{"formula": "rhombohedral ordered Ge₂Sn₀.₅Si₀.₅N₄", "sg": "R3m", "case": "-1% (0001) biaxial strain", "xc": "PBEsol", "strain along the (0001) plane normal [%]": 0.383}